DFT results

Formula  Symmetry  Method  Crystal density [g/cm³]  Average nearest-neighbor distance [Å]  Cell length a [Å]  Unit-cell edge length c [Å]  ⟨d_NN⟩ (Be site, 4-fold coordination) [Å]
trigonal BeCd3S3Se  P3m1, No. 156  DFT-PBEsol  4.763  2.397  3.964  13.36  2.316